DFT results

formula  system  theory  remark  result
wurtzite GaN co-doped with Mg (16.7% of cation sites) and Hf (16.7% of cation sites)  (0001) film at +2% biaxial strain, one quasi-random Ga32Mg8Hf8N48 cell, uniform polarization reversal through the layered hexagonal structure  DFT (r2SCAN)  not checked against measurements  polarization reversal barrier 251.9 meV per formula unit; E_reversed − E_initial (dopants fixed in place) -0.4 meV per formula unit; ½ΔP on switching, c-axis component 110.9 μC cm⁻²
wurtzite AlN with Ca on 16.7% of the cation sites and Zr on 16.7% of the cation sites  (0001) film at +3% biaxial strain, one quasi-random Al32Ca8Zr8N48 cell, lowest unconstrained path found for polarization reversal in 48 formula units  r2SCAN+rVV10  not checked against measurements  polarization reversal barrier 34.3 meV per formula unit